Compound	Space group	System	Method	Remark	ΔE_sub [eV]
A7 Sb	-	silicon at a substitutional site, 1/32 substitution	DFT-r2SCAN	-	0.76
BaLiO6ReSr	#216	molybdenum replacing rhenium, 1/4 substitution	PET-OMAD-S+D3(BJ) (machine-learned potential)	-	-0.22
Ga2InO6Sc	#164	zinc replacing gallium, 1/6 substitution	DFT (LDA)	doubtful: it includes the strain energy of another functional's geometry	2.82
N3NbTi2	#139	tungsten replacing niobium, 1/5 substitution	DFT-r2SCAN	-	2.42
AlAsInSb	#156	germanium replacing indium (next to 3 As and 1 Sb), 1/9 substitution	DFT (LDA)	doubtful	1.03
S3Sb2	#12	arsenic replacing sulfur (3-fold site), 1/18 substitution	r²SCAN+rVV10	doubtful: it includes the strain energy of another functional's geometry	1.43
Ni	Fm-3m	Au substituting for Ni, 1 in 27	PET-OMat-S (machine-learned potential)	-	0.64
In6Al2N7As	Cm	Pb substituting for In (site 5 of 6), 1 in 12	DFT-r2SCAN	doubtful: it includes the strain energy of another functional's geometry	2.27